Computed values

Q: What does PBEsol give for trigonal Bi1 Cs1 Ge1 I6 in P312?
A: The electron band mass is 0.54 m_e.

Q: What does PBEsol give for thortveitite-type In2Ge2O7 in C2/m?
A: The electron band mass is 0.24 m_e.

Task: estimate the r2SCAN+rVV10 result for orthorhombic Br1 Cr1 I2 in Cmcm (remark: not the ground state).
Answer: electron band mass 0.68 m_e

Task: estimate the HSE06 result for Pb2ZrO2Se2 in I4/mmm (+1% uniaxial strain along [110]).
Answer: electron band mass 0.30 m_e